Within r2SCAN+D3(BJ), Ta₂Pt₃S₆Se₄ (P3m1, trigonal) is found to have a formation enthalpy of -0.70 eV atom⁻¹.
LuHfN2 (R-3m) was studied in PET-OMat-S (machine-learned potential), where its elastic tensor component C44 equals 167.8 GPa, its VRH Poisson's ratio equals 0.209, its polycrystalline P-wave velocity equals 5.738 km s⁻¹, its transverse acoustic velocity v_T in polycrystalline form equals 3.479 km s⁻¹ and its Debye characteristic temperature from elastic data equals 494.7 K.
Within r2SCAN, PbCd2SeTe2 (P3m1) (at 1 GPa) is found to have a calculated energy band gap of 0.76 eV.
Within GLLB-SC, CaNaAuGeS₄ (C2, monoclinic) (-4.5% biaxial strain in the (010) plane) is found to have a m_e* of 0.55 mₑ.
Within GFN1-xTB (tight binding), Nb₃S₂ (I4/mmm, tetragonal) (remark: doubtful: it relaxed to a cell whose proportions differ from the given one's by over 8%) is found to have a mean density of states in a window of roughly ±0.2 eV centred on E_F of 1.517 states/eV per atom, a Hill shear modulus of 40.61 GPa, a Young's modulus (Voigt–Reuss–Hill average) of 103.8 GPa, an elastic tensor component C11 of 120.4 GPa, an elastic tensor component C12 of 74.95 GPa and an elastic tensor component C13 of 45.70 GPa.
Hf₃NbO₈ (Cmmm, orthorhombic) (+1.5% uniaxial strain along [010]) was studied in PBEsol, where its V/N equals 10.6 A^3/atom.
Within EAM (force field), WMo₆ (I4/mmm, tetragonal) (remark: without LO-TO splitting) is found to have a highest optical phonon frequency at Γ of 247 cm-1.
Within r2SCAN, CsHgNO₃Cl₂ (P6₃/mmc, hexagonal) (+1% biaxial strain in the (10-10) plane) is found to have a V/N of 22.0 A^3/atom.
In₄Al₂P₃As₃ (P3m1, trigonal) was studied in r2SCAN0, where its calculated E_g (direct) equals 2.302 eV.
Mg₂ZrTiO₆ (R3, rhombohedral) (+3% biaxial strain in the (11-20) plane, other dimensions held) was studied in SevenNet-0 (machine-learned potential), where its strain energy E_s equals 20.74 meV/atom and its ⟨σ_∥⟩ (tension positive) equals 9.154 GPa.
Within SCAN, Ni₃Te₄ (R3̄m, rhombohedral) is found to have a mean density of states in a window of roughly ±0.2 eV centred on E_F of 0.698 states/eV per atom.
Within r2SCAN, ordered AlAs₀.₄Sb₀.₆ (R3̄m, rhombohedral) (+1% uniaxial strain along [0001]) is found to have a mean density of states in a window of roughly ±0.2 eV centred on E_F of 0.354 states/eV per atom, a strain energy E_s of 0.712 meV/atom and a uniaxial stress (tension positive) of 0.955 GPa.
Within HSE12s, AlSe2 (P-1) (on the lattice of AlS2) is found to have a calculated E_g (direct) of 2.271 eV.
Cr₅Co₃ (Cmmm, orthorhombic) was studied in MACE-MPA-0 (machine-learned potential) (remark: without LO-TO splitting), where its highest optical phonon frequency at Γ equals 238 cm-1.
Within r2SCAN, ordered Si₀.₁₂₅Ge₀.₈₇₅ (P4̄m2, tetragonal) is found to have a V/N of 22.4 A^3/atom.
Within HSE06, WN2 (R-3m) is found to have a Debye characteristic temperature from elastic data of 359.8 K.